Ni₁₂Pt₂FeMn (P4/mmm), neutral Ni on the Pt site (Ni_{Pt}) (site 2 of 2), 32-atom supercell / SOGGA11 (remark: doubtful: the average over energy may be far from the value at the Fermi level itself, and can even change the other way) / spin polarisation near the Fermi level -32.11 %
NiAs-type TiS, Co at the Ti position (Co_{Ti}), substitution level 1/18 / r2SCAN+rVV10 / spin polarisation near the Fermi level 0.71 % / largest spin moment on one atom 1.876 μB
AlCo₂Ta (Fm3̄m), Cd at the Al position (Cd_{Al}), substitution level 1/8 / hybrid DFT (HSE06) (remark: doubtful) / spin polarisation near the Fermi level 5.55 %
MnAu2Ga (Fm-3m), (110) surface, 4.5 Å film / DFT-PBEsol (remark: doubtful) / spin polarisation near the Fermi level -7.98 %